corundum (alumina), Hf_Al–Ga_Al pair, charge 0, spin 1/2, about C3 symmetry, nucleus: O with 2 Al at 1.80 Å and 1 Hf at 2.04 Å, 2.42 Å from the atom with the most spin, mean of 3 alike
functional: DD-PBE0 on HSE06 geometries
remark: this charge is never the stable one
isotropic ¹⁷O hyperfine constant A_iso: -58.1 MHz
uniaxial hyperfine constant b of the oxygen-17 nucleus (A∥ = a + 2b): -15.0 MHz
oxygen-17 quadrupole coupling constant (QCC): -3.00 MHz
integrated spin magnetization in the atom's Voronoi volume: 0.102 electrons

monoclinic ZrO2 (P21/c), Ti on Zr's site next to interstitial F, charge -2, spin 1/2, about C1 symmetry, nucleus: O with 1 Ti at 2.00 Å and 2 Zr at 2.03 to 2.04 Å, 2.0 Å from the atom with the most spin
functional: DD-PBE0 on HSE06 geometries
isotropic ¹⁷O hyperfine constant A_iso: 4.52 MHz
uniaxial hyperfine constant b of the oxygen-17 nucleus (A∥ = a + 2b): -2.15 MHz
oxygen-17 quadrupole coupling constant (QCC): 1.77 MHz
integrated spin magnetization in the atom's Voronoi volume: 0.017 electrons